First-principles data

GGA-PBEsol predicts that AuBe5-type LuCu$_{5}$ (on the lattice of UCu5) has a lowest optical phonon at the zone centre (negative if imaginary) of 99.01 cm⁻¹.
GGA-PBEsol predicts that CrPt$_{12}$Zn$_{3}$ [#123] has a lowest optical phonon at the zone centre (negative if imaginary) of 44.43 cm⁻¹.
rVV10 predicts that Pt$_{4}$SSe$_{6}$Te [#156] has a lowest optical phonon at the zone centre (negative if imaginary) of 23.11 cm⁻¹.
PET-OMat-S (machine-learned potential) gives TaNbW6 [Cmmm] a lowest optical phonon at the zone centre (negative if imaginary) of 138.5 cm⁻¹.
rVV10 predicts that TiHfTaSe$_{6}$ [#156] has a lowest optical phonon at the zone centre (negative if imaginary) of 19.46 cm⁻¹.
SevenNet-l3i5 (machine-learned potential) predicts that Rb$_{4}$F$_{3}$Br [#47] has a lowest optical phonon at the zone centre (negative if imaginary) of -40.32 cm⁻¹.
MACE-MPA-0 (machine-learned potential) gives Cr$_{2}$SnC [#160] a lowest optical phonon at the zone centre (negative if imaginary) of 36.17 cm⁻¹.
GGA-PBEsol predicts that HfNi$_{7}$ [#187] has a lowest optical phonon at the zone centre (negative if imaginary) of 102.4 cm⁻¹.
EAM (force field) gives Pd7Pb [Fm-3m] a lowest optical phonon at the zone centre (negative if imaginary) of 38.53 cm⁻¹.
GGA-PBEsol gives Pb$_{3}$HgSSe$_{3}$ [#8] a lowest optical phonon at the zone centre (negative if imaginary) of 24.45 cm⁻¹.
r2SCAN+D3(BJ) predicts that C$_{4}$H$_{4}$N$_{8}$ [#14] (at 6 GPa) has a lowest optical phonon at the zone centre (negative if imaginary) of 49.78 cm⁻¹.
PET-OMat-S (machine-learned potential) gives In$_{2}$Ga$_{3}$Al$_{3}$As$_{8}$ [#156] a lowest optical phonon at the zone centre (negative if imaginary) of 26.03 cm⁻¹.